formula	space group	case	method	remark	result
Ga-Zn-O in the amorphous phase (Ga:Zn at. ratio 1:2)	-	O atom (neighbours Ga at 1.86 Å (which has 5 O), Zn at 1.96 Å (4 O), Zn at 2.00 Å (3 O); 3.05 Å from the defect) at interstitial H (charge -1; as H on metal; nearest metals Zn at 1.7 Å, Zn at 1.8 Å, Zn at 2.7 Å, Zn at 3.0 Å and Zn at 3.3 Å)	r²SCAN ΔSCF	not checked against measurements; a learned potential made the glass; usually not the lowest form at this charge; includes a lasting rearrangement of the glass; without the cell's charged background, about 0.2 eV higher per unit of positive charge	O 1s chemical shift in binding energy, referenced to the average of all O sites in the defect-free film -0.58 eV
a-In–Ga–Zn–O with cation ratio In:Ga:Zn = 2:3:1	-	O atom (bonded to 1 Ga and 2 Zn; 3.79 Å from the defect) at an O vacancy holding one H (charge +1; as H on metal; the missing O was bonded to 2 Ga and 1 Zn; nearest metals Ga at 1.7 Å, Ga at 1.7 Å, Zn at 2.6 Å, Ga at 3.5 Å and Zn at 3.5 Å)	LAK on r²SCAN geometries	such values missed their lab check; a learned potential made the glass; includes a lasting rearrangement of the glass	electric quadrupole coupling constant C_Q of the O-17 nucleus -2.74 MHz
LaAlO3 with an amorphous structure	-	reaction La-O + H2 → La-H + H-O of one molecule with one La-O bond, at one 2.4 Å bond picked for a low transition state, with the attacked La bonded to 7 O, and the leaving O to 1 Al and 2 La at angles of 102° and 125° to the bond	PBE0-D3(BJ) on r²SCAN+rVV10 geometries	a learned potential made the glass	theoretical E_LUMO − E_HOMO at Γ for the starting cell without the molecule 6.00 eV; theoretical Eg(Γ) of the cell in the reactant complex 6.05 eV; theoretical HOMO–LUMO gap of the transition-state cell at Γ 5.95 eV; theoretical supercell band gap at Γ in the product state 5.68 eV
F adlayer on θ-CuAl2(101) (Al/Cu termination)	-	1.41 nm² cell	rev-vdW-DF2	not checked against measurements; the surface itself rearranges; at best metastable in rev-vdW-DF2; lies above a mixture of thinner and denser layers in rev-vdW-DF2	average formation energy per adsorbate with respect to F2 gas, 8.5 adsorbates/nm² -4.22 eV
polar orthorhombic HfO2	Pca21	Ta–Sr complex (Ta_Hf–Sr_Hf), charge 0, spin 1/2, about C1 symmetry	PBEsol on HSE06 geometries	this charge is never the stable one; the electron may be partly the host's own	total net spin on hafnium atoms -0.01 electrons; total net spin on oxygen atoms 0.99 electrons; total net spin on strontium atoms 0.02 electrons; total net spin on tantalum atoms 0.00 electrons
AlH3(N(CH3)3) adsorbed on Al/Ru-terminated RuAl(110)	-	-	r²SCAN+rVV10//rev-vdW-DF2	the same calculation in rev-vdW-DF2 missed its lab check; the slab's lower magnetic state isn't used	Ead (negative = bound) -4.13 eV; E_f (vs. Al(s), CH4(g), NH3(g), H2(g)) -1.21 eV
wurtzite BeO	P63mc	B on Be's site next to interstitial H, charge -4, C1 symmetry, atom: the defect's H, with 1 B as neighbours	r²SCAN	the structure may be metastable in r2SCAN	Einstein frequency along the stiffest axis (all other atoms fixed) 2789 cm^-1; second-highest vibrational wavenumber from the single-atom partial Hessian (all other atoms frozen) 1156 cm^-1; lowest vibrational wavenumber from the single-atom partial Hessian (all other atoms frozen) 829 cm^-1
near-interface Si vacancy at pseudomorphic Ge on Si(001)	-	2.1 Å into the Si from interface 1, at a site bonded to 4 Si, Fermi level at the VBM of Ge, against Si	HSE06	one site in one model; a nearby site is lower; a lower state of another sort isn't counted; not checked against measurements	formation energy, charge state 0 3.95 eV
interstitial C at the coincidence interface of Si-terminated CoSi2(111) with β-Si3N4(0001)	-	one solute atom per 0.49 nm², matched at 4:1 surface cells, rotated by 0°, Si3N4 strained by -1.2% and -1.2%	RPBE	not checked against measurements; an idealized interface, with no sites tried inside the Si3N4; it's nearly two separate defects in one place; depends on the coverage, as the cell is narrow	segregation energy from its most stable form, which pushes one Co off its site into an interstice, in bulk CoSi2 (negative if bound) (most stable site) -0.92 eV
amorphous In-Zn oxide (In:Zn = 2:1)	-	O atom (bonded to 3 In and 1 Zn; 3.21 Å from the defect) at interstitial H (charge -1; as H on metal; nearest metals Zn at 1.6 Å, Zn at 2.2 Å, Zn at 2.7 Å, In at 2.8 Å and Zn at 3.0 Å)	HSE06 on r²SCAN geometries	such values missed their lab check; a learned potential made the glass; usually not the lowest form at this charge; includes a lasting rearrangement of the glass	electric quadrupole coupling constant C_Q of the O-17 nucleus -1.56 MHz
gas-phase intermediate on the protolysis route from Pt(CH3O)F5 + CH3OH to Pt(CH3O)2F4 + HF	-	triplet, whose only reacting bonds are the old Pt-F and the new H-F	ωB97M-V//ωB97X-D3(BJ)	not checked against measurements; a species has a lower, rearranged form; strong spin-orbit coupling is left out	H − H(separated reactants) at 298 K -43.1 kJ mol⁻¹
m-HfO2(010) between two Mo(110) contacts (5.6 extra O/nm²)	-	O atom (bonded to 3 Hf at 2.07 to 2.13 Å; 2.3 Å from the defect's centre; 3.7 Å into the monoclinic HfO2(010) from the electrode's outer plane) at an O vacancy (1.7 Å into the monoclinic HfO2(010) from the electrode's outer plane) in a stack	LAK ΔSCF on r²SCAN geometries	atoms' shifts narrowly missed their lab check; one small model of the interface	EB(O 1s, with defect) − EB(O 1s, same atom without defect) 0.15 eV
HfZrO4	Pc	F on O's site next to Mg on Hf's site, polar orthorhombic phase, Hf and Zr in alternate (001) planes, charge 0, spin 1/2, on the O site with 1 Hf and 2 Zr at a mean 2.11 Å, about C1 symmetry, nucleus: Hf with 7 O at 2.02 to 2.26 Å, 2.26 Å from the atom with the most spin	HSE06	this charge is never the stable one; the isotropic part lacks core polarization	¹⁷⁷Hf HFC principal value Aii (lowest in magnitude) -13.8 MHz; hafnium-177 hyperfine interaction tensor eigenvalue with the middle absolute value -14.8 MHz; ¹⁷⁷Hf principal hyperfine coupling constant (largest in magnitude) -16.1 MHz
silicon migration along a Σ5 [001](210) symmetric tilt grain boundary of bcc-W	-	-	r²SCAN	this method missed its lab check	migration energy of the Si interstitial or interstitialcy along [1-20] 2.55 eV
amorphous hydrogenated silicon-rich nitride (SiN:H) with 13 atomic percent hydrogen (simulation cell Si52N56H16)	-	reaction Si-Si + H2 → Si-H + H-Si of one molecule with one Si-Si bond, at one 2.26 Å bond picked for a low transition state, with the attacked Si bonded to 3 N and 1 Si, and the leaving Si to 3 N and 1 Si at angles of 96°, 109° and 122° to the bond	PBE0-D3(BJ) on r²SCAN+rVV10 geometries	not checked against measurements; the glass is a bond-switching model	energy of the unreacted molecule adjacent to the bond vs. the isolated molecule and guest-free glass -0.19 eV
chlorine transfer to the surface (SiCl4* → SiCl3* + Cl*) on Si-terminated CoSi2(111) with an initial Si adatom density of 16.1 nm⁻²	-	1.12 nm² cell	RPBE//rev-vdW-DF2	it binds differently on the clean surface	coverage-induced shift of the transition-state energy from its clean-surface value, both relative to the gas phase -0.20 eV
TiN	Fm-3m	ordered alloy with V on 1 of 8 Ti sites, neutral Ti7VN8 cell of symmetry Fm-3m, in tension along [100], other stresses relaxed	r²SCAN	-	magnetic moment per 16-atom cell at 0% tensile strain 1.22 μB; magnetic moment per 16-atom cell at 1% tensile strain 1.22 μB; magnetic moment per 16-atom cell at 2.5% tensile strain 1.21 μB; magnetic moment per 16-atom cell at 5% tensile strain 1.22 μB; magnetic moment per 16-atom cell at 7.5% tensile strain 1.24 μB; magnetic moment per 16-atom cell at 10% tensile strain 1.27 μB
the aqueous cleavage of the Nb-O bond of NbO(OH)2-ONbO(OH)2 (a cluster model of Nb2O5) by F⁻	-	3 further explicit waters, etchant at 1 mol/L, a path on which the metal first binds the new group	ωB97M-V/C-PCM//B3LYP-D4	this method missed its lab check; the change with temperature is unreliable; rough, as its top isn't a saddle; the metal has fewer neighbors than in many solids, so may react far more easily than its film; the metal may hold too few waters; ωB97M-V's barriers on metals are below measured ones; forms with a further bridge, which can be much lower, were left out	log10 k (Eyring, per bond, k in s⁻¹, 80 °C, 1 M etchant) 4.5
GaInZnO4	R3m	F incorporated on the O sublattice, ordered model, (1 Ga + 3 Zn)-coordinated O site, charge +1, no free-carrier scattering, 1e20 defects/cm³, 300 K, relaxation-time approximation	r²SCAN + T-matrix and Boltzmann transport	this method missed its lab check on dopants that give free carriers; the defect's scattering is probably a little low; the real, disordered material conducts heat much less well	MFP at the 50% point of the phonon thermal conductivity accumulation function 190 nm
sixfold-coordinated site on ScF3(100)	-	reaction Sc(OCH3)2* + F* + CH3OH(g) → Sc(OCH3)3* + HF(g) at a top Sc atom (originally bonded to 6 F), 1.62 nm² cell	RPBE//r²SCAN+rVV10	not checked against measurements	reaction energy for uptake of the ligand 0.89 eV
Hf	P63/mmc	F migration by the interstitial mechanism, in the fastest direction, nearly isotropic, under 1 bar each of HF and H2, as if the solution stayed dilute and no compound formed	PBEsol + harmonic transition-state theory on rescaled r²SCAN geometries and vibrations	not checked against measurements; beyond the dilute limit, so only a formal value	log10 permeability in atoms/(m·s) at 100 °C 8.6; log10 permeability in atoms/(m·s) at 400 °C 12.7; log10 permeability in atoms/(m·s) at 800 °C 14.7
the reaction Zr(cyclo[CCHCHCHCH])Cl3* → ZrCl3* + cyclo[CCHCHCHCH]* on Si-terminated ZrSi2(021) (axes c < a < b)	-	-	harmonic transition-state theory on rev-vdW-DF2	this method missed its lab check on barriers; close to its periodic image, so may depend on the cell's size; DFT didn't follow the whole path	log10 of the forward rate constant in s⁻¹ at 200 °C 3.1; log10 of the forward rate constant in s⁻¹ at 300 °C 4.6; log10 of the forward rate constant in s⁻¹ at 400 °C 5.7; log10 of the backward rate constant in site⁻¹ s⁻¹ at 300 °C and unit coverages 2.7
a-In–Ga–Zn–O with cation ratio In:Ga:Zn = 2:1:3	-	O atom (neighbours Ga at 1.82 Å (which has 4 O), Zn at 1.97 Å (4 O), In at 2.19 Å (5 O)), defect-free, quenched sample 4, 1 eV broadening, energy scale calibrated to ZnO's measured peak	LAK with a full core hole on r²SCAN geometries	such values missed their lab check; a learned potential made the glass	leading-edge position of the O K-edge XAS at σ_abs = 0.25 Mb 531.57 eV; center of mass of the O K-edge XAS spectrum between 528 and 548 eV 538.39 eV; location of the 1st of 4 maxima in the O K-edge absorption cross-section 532.8 eV; O K-edge XAS peak position (peak 2 of 4) 537.2 eV; O K-edge absorption peak energy (3rd of 4 peaks) 544.0 eV; 4th peak energy in O K-XANES (of 4 peaks) 546.1 eV
wurtzite AlN	P63mc	As on Al's site, charge -2, As relaxed off the site	HSE06 (partly with r²SCAN force constants) + T-matrix	not checked against measurements; the defect's scattering is probably a little low; a charged defect's resonance can depend on the cell's size; from a small supercell, whose images affect the defect strongly	frequency of the lowest phonon-scattering resonance, sharp or broad, determined from scattering phase shifts 2.8 THz
the reaction Ru(acac)2(CO)2* → Ru(acac)(CO)2* + acac* on Ru(10-15) precovered with 10.6 B per nm²	-	1.69 nm² cell, acac: acetylacetonate	RPBE//rev-vdW-DF2	the barrier may be too high, as the path starts above the reactants' lowest state; the surface itself rearranges; the search may have missed a lower arrangement of the layer; DFT didn't follow the whole path	TS energy vs. gas-phase reactant 0.90 eV
O/Al(111) at a coverage of 4.8 atoms/nm²	-	recoil ejection of Al from the surface, kick along the outward normal to the Al atom, which has 8 Al-Al and 2 Al-O bonds to the surface and lies 0.70 Å below the highest atom, 0.83 nm² cell at 0 K, one trajectory after a recoil of 6.754 eV	r²SCAN molecular dynamics	-	PE gain (t = 7.85 fs) 0.38 eV; PE gain (t = 15.95 fs) 0.62 eV; PE gain (t = 22.92 fs) 1.20 eV; PE gain (t = 31.96 fs) 2.20 eV; PE gain (t = 42.26 fs) 3.01 eV; PE gain (t = 52.21 fs) 3.73 eV
a-In–Ga–Zn–O with cation ratio In:Ga:Zn = 10:1:1	-	In atom (bonded to 6 O at 2.12 to 2.43 Å), defect-free, quenched sample 5	LAK on r²SCAN geometries	such values missed their lab check, which had only other elements; a learned potential made the glass; the sign means little, as η is near 1	¹¹⁵In nuclear quadrupole coupling constant (C_Q) -198 MHz
aqueous H2O2 with HCl oxidizing the Si-Si bond of the Si native-oxide model cluster SiH(OSiH3)(SiH3)-SiH3	-	3 further explicit waters, etchant at 1 mol/L, its parts already together, one-step oxidation	LC-ωPBE-D3(BJ)/SMD//B3LYP-D4	this method missed its lab check	free energy of the pre-reaction complex with respect to the isolated reactants at 25 °C 30.3 kJ mol⁻¹; GTS − G_reactants (separated reactants) for making 2 Si-O bonds, breaking Si-Si and O-O and transferring 2 H, at 25 °C 129.1 kJ mol⁻¹; ΔG of the product complex vs. separated reactants (25 °C) -491.9 kJ mol⁻¹
diamond cubic Si	Fd-3m	Si–Sb complex (Si_i–Sb_Si), net spin 1 μB at charge +2 and 0 μB at charge +1	HSE06	it has rearranged away from the named sites; the pair isn't bound at some charges; such values missed their lab check	reorganization energy in charge state +2, from the optimized geometry of charge state +1 0.21 eV; Huang–Rhys factor in charge state +2, starting from the geometry of charge state +1 11; effective mode energy in charge state +2, one-dimensional +2/+1 configuration coordinate 19 meV; reorganization energy in charge state +1, from the optimized geometry of charge state +2 0.17 eV; Huang–Rhys factor in charge state +1, starting from the geometry of charge state +2 10; effective mode energy in charge state +1, one-dimensional +2/+1 configuration coordinate 17 meV
RuTi	Pm-3m	Y on Ti's site, rich limits set by the pure elements or spontaneous vacancies, ignoring other compounds	RPBE on r²SCAN geometries	not checked against measurements	solution energy of Y under Ru-rich conditions, relative to bulk Y 0.26 eV; solution energy of Y under Ti-rich conditions, relative to bulk Y 1.74 eV
Au_Si defect near the interface of a HfO2/SiO2 stack on Si-strained Si0.75Ge0.25(001)	-	3.0 Å into the Si0.75Ge0.25 from interface 1, the upper (001) face of Si0.75Ge0.25 against SiO2	r²SCAN	one site in one model; shallow levels aren't counted	preferred charge state in the p-type limit (Fermi level at the Si0.75Ge0.25 VBM) 0.00 e; equilibrium charge state with EF at the conduction band edge of Si0.75Ge0.25 -1 e
a-In–Ga–Zn–O with cation ratio In:Ga:Zn = 1:4:1	-	O atom (bonded to 1 In, 1 Ga and 2 Zn; 3.86 Å from the defect) at interstitial H (charge +1; as a hydroxyl; nearest metals Zn at 2.4 Å, In at 2.7 Å, In at 2.8 Å, Zn at 2.9 Å and Ga at 3.2 Å)	HSE06 on r²SCAN geometries	such values missed their lab check; a learned potential made the glass	electric quadrupole coupling constant C_Q of the O-17 nucleus 3.51 MHz